We ran PBEsol+D3(BJ) on La2Bi2O4IBr3 (#107) (remark: doubtful: it relaxed to a cell whose proportions differ from the given one's by over 8%) and found that its volume is 21 Å³/atom.
We ran PET-OMat-S (machine-learned potential) on CoNi5PdSb (#24) and found that its volume is 13 Å³/atom.
We ran PET-OMat-S (machine-learned potential) on Ni6Au2Sn7Pb5 (Pm) and found that its volume is 22 Å³/atom.
We ran DFT (PBEsol) on Hf2Zr4Si3 (#38) and found that its volume is 19 Å³/atom.
We ran SevenNet-l3i5+D3(BJ) (machine-learned potential) on copper(II) tantalate (#44) and found that its volume is 12 Å³/atom.
When MgZnO2 (#141) is calculated with DFT (PBEsol), the volume is 10 Å³/atom.
We ran PET-OMat-S (machine-learned potential) on Zr2Ti3N5 (#71) and found that its volume is 11 Å³/atom.
We ran optPBE-vdW on Mg2Zn6SeS3Te4 (#42) and found that its volume is 26 Å³/atom.